DFT results

Task: estimate the HSE06 result for Zr2VAl3 (space group R-3m) (spins ferromagnetic).
Answer: net moment 0.3 μB per atom

Q: What does MACE-MPA-0 (machine-learned potential) give for Nb2RuCo3 (space group R-3m)?
A: The volume is 13 Å³ per atom.